evGW0@r²SCAN run on Bi3SbS2Se2Te2 in Pm, no. 6 finished: calculated energy band gap = 0.7 eV
SG4 run on Sc4RhCu2Ga in R-3m, no. 166 finished: calculated energy band gap = 0.0 eV
LDA run on ordered Sc2Te1.75Se1.25 in P1, no. 1 (remark: doubtful: the gap is so narrow that the bands may be crossed or inverted) finished: calculated energy band gap = 0.1 eV
HSE06 run on Co8In in I4/mmm finished: calculated energy band gap = 0.0 eV
HSE06+D3(BJ) run on Sc2PTe2 in R-3m, no. 166, free-standing 2D crystal, number of layers: 2 finished: calculated energy band gap = 0.0 eV
r²SCAN run on BeZn3S2Se2 in R3m, no. 160, (11-20) slab, 5.7 Å slab finished: calculated energy band gap = 2.7 eV
HISS run on ordered Rb0.8K0.2H in R-3m, no. 166, (11-20) slab, 6.2 Å slab finished: calculated energy band gap = 3.3 eV
HISS run on HfNiAuAl in P-3m1, no. 164, (10-10) slab, 11.0 Å slab finished: calculated energy band gap = 0.0 eV
HSE06 run on NbRhAu in I4mm, no. 107, (1 1 0) slab, 11.9 Å slab finished: calculated energy band gap = 0.0 eV
PBEsol run on La2PtPd, (11-20) thin film, ~8 Å thick ({110} of the parent cubic lattice), outermost La replaced by Lu finished: calculated energy band gap = 0.0 eV
HISS run on Ba3In2O4S2 in I4/mmm, no. 139, (1 0 1) slab, 8.4 Å slab finished: calculated energy band gap = 2.1 eV
HSE06 run on Ca2LaN2 in R-3m, no. 166 finished: calculated energy band gap = 0.0 eV
HSE06 run on CaInO2Cl in C2/m, no. 12 finished: calculated energy band gap = 4.3 eV
HSE06 run on ordered LaP0.2As0.8 in Immm, no. 71 (remark: doubtful: the gap is so narrow that the bands may be crossed or inverted) finished: calculated energy band gap = 0.0 eV
r²SCAN run on InAl2P2Sb in I-4m2, (100) surface, 4.1 Å film finished: calculated energy band gap = 1.8 eV
HSE12s run on TaAu4 in I4/mmm, (110) surface, 8.2 Å film finished: calculated energy band gap = 0.0 eV
HSE06+D3 run on Hf4Te3SeH4I4 in R3m, no. 160 finished: calculated energy band gap = 2.1 eV
OFR2 run on MgBeSe2 in Cm finished: calculated energy band gap = 3.0 eV
HSE06 run on Y3Cu in P4/mmm, no. 123, (1 1 0) slab, 4.9 Å slab finished: calculated energy band gap = 0.0 eV
mTASK run on GeSb2Te4 in C2/m, no. 12 finished: calculated energy band gap = 0.5 eV
HSE06 run on ordered Ga0.25Al0.75P0.75As0.25 in P3m1, no. 156, (11-20) slab, 5.8 Å slab finished: calculated energy band gap = 1.8 eV
LDA run on ordered RbAuSe0.5Te0.5 in Amm2, no. 38, (0 1 0) slab, 10.5 Å slab (remark: doubtful: the cells may differ in a second way, such as a distortion that only some of them made, so their differences needn't come from the stated change) finished: calculated energy band gap = 1.4 eV
mTASK run on FrCsH2O2 in Cm, no. 8 finished: calculated energy band gap = 6.8 eV
HSE12s run on Sc5SiSe3S in Cm, no. 8 finished: calculated energy band gap = 0.0 eV